Computed values

compound & space group & method & result \\
\hline
K3Ge(OH)S3·H2O & P-1, triclinic & r2SCAN meta-GGA & Bader volume averaged over K sites 21.7 Å³; Bader volume averaged over Ge sites 11.8 Å³; Bader volume averaged over O sites 19.6 Å³; Bader volume averaged over H sites 2.3 Å³; Bader volume averaged over S sites 36.3 Å³ \\
Sr3Au4Al4 & I-43m, cubic & r2SCAN meta-GGA & Bader volume averaged over Sr sites 20.3 Å³; Bader volume averaged over Au sites 39.4 Å³; Bader volume averaged over Al sites 9.8 Å³ \\
Y3In5O12 & Ia-3d & r2SCAN meta-GGA & Bader volume averaged over Y sites 12.7 Å³; Bader volume averaged over In sites 13.5 Å³; Bader volume averaged over O sites 14.1 Å³ \\
RuPSe & P21/c, monoclinic & r2SCAN meta-GGA & Bader volume averaged over Ru sites 14.8 Å³; Bader volume averaged over P sites 16.0 Å³; Bader volume averaged over Se sites 18.5 Å³ \\
NaLaCdTe3 & Cmcm, orthorhombic & r2SCAN+rVV10 & Bader volume averaged over Na sites 11.5 Å³; Bader volume averaged over La sites 23.4 Å³; Bader volume averaged over Cd sites 22.6 Å³; Bader volume averaged over Te sites 48.0 Å³ \\
WNi4 & I4/m & r2SCAN meta-GGA & Bader volume averaged over W sites 13.3 Å³; Bader volume averaged over Ni sites 10.9 Å³ \\
Eu2Si2O7 & P21/c, monoclinic & r2SCAN meta-GGA & Bader volume averaged over Eu sites 14.9 Å³; Bader volume averaged over Si sites 2.8 Å³; Bader volume averaged over O sites 13.9 Å³ \\
NaTlLaCl5 & C2/c, monoclinic & r2SCAN+rVV10 & Bader volume averaged over Na sites 10.1 Å³; Bader volume averaged over Tl sites 33.9 Å³; Bader volume averaged over La sites 20.8 Å³; Bader volume averaged over Cl sites 36.5 Å³ \\